DFT-PBEsol run on ZnS(110) (B3 structure) with a partially dissociated H₂S layer (1:1 with surface Zn, one-third present as SH + H), band of the S-H stretch of SH2 bonded to Zn (the 2nd highest in wavenumber of 6 such; 3 modes per cell), cell area 1.2 nm² finished: mean length of the bonds involved in the stretch = 1.388 Å
rev-vdW-DF2 run on H/Si(110) (H-capped everywhere but the reacting site), band of the Si-H stretch of SiH bonded to Ge and two Si (one mode per cell) at the reacting site after the step SiH2Cl2(g) → SiH2Cl* + Cl* (at two bonded surface atoms (bare Ge and bare Ge)), cell area 1.3 nm² (remark: the product may have lower forms) finished: mean length of the bonds involved in the stretch = 1.504 Å
DFT-PBEsol run on α-cristobalite SiO2(101) with 4.9 single silanols per nm², band of the C-C stretch of CH bonded to two C (mixed with the bend of CH bonded to two C; the 2nd highest in wavenumber of 4 such; one mode per cell) at the reacting site after the step O-H* + SiPh(OMe)3 → O-SiPh(OMe)2* + MeOH, 1.6 nm² cell (remark: the product may have lower forms) finished: mean length of the bonds involved in the stretch = 1.397 Å
r2SCAN+rVV10 run on hydroxyl-covered (0001) face of alpha-Al₂O₃ with 15.3 bridged OH groups/nm², band of the O-H stretch of hydrogen-bonded OH bonded to two Al (the highest in wavenumber of 3 such; one mode per cell) at the reacting site after the step O-H* + MoF6 → O-MoF5* + HF, cell area 1.4 nm² (remark: the product may have lower forms) finished: mean length of the bonds involved in the stretch = 0.958 Å, Cartesian force constant of the bonded pair projected onto the bond axis = 50.5 eV/Å², hydrogen-bonded H···F separation = 1.99 Å
r2SCAN+rVV10 run on Ge(100)-(2×1) with 0.5 ML OH and 0.5 ML H (one of each on every dimer, OH all on one side of the row), band of the Hf-Cl stretch of Cl bonded to Hf (the lower in wavenumber of 2 such; one mode per cell) at the reacting site after the step O-H* + HfCl4 → O-HfCl3* + HCl, cell area 1.3 nm² (remark: the product may have lower forms) finished: mean length of the bonds involved in the stretch = 2.417 Å, Cartesian force constant of the bonded pair projected onto the bond axis = 8.4 eV/Å², weight of the assigned motion in the band = 71 %
DFT-PBEsol run on β-Si3N4(0001) with 6.0 NH2 and 6.0 NH per nm², band of the antisymmetric N-H stretch of NH2 bonded to Mo (mixed with the antisymmetric N-H stretch of NH2 bonded to Si; one mode per cell) at the reacting site after the step N-MoF5* + NH3 → N-MoF4(NH2)* + HF (earlier: MoF6 binds at N-H and loses F as HF; one surface proton had also moved), 1.5 nm² cell (remark: the product may have lower forms) finished: mean length of the bonds involved in the stretch = 1.021 Å
rev-vdW-DF2 run on clean monoclinic HfO₂(1̄11) surface, band of the Mo-O stretch of O bonded to Hf and Mo (the higher in wavenumber of 2 such; one mode per cell) at the reacting site after the step MoO2Cl2 → MoO2Cl* + Cl*, cell area 1.3 nm² (remark: the product may have lower forms) finished: mean length of the bonds involved in the stretch = 1.730 Å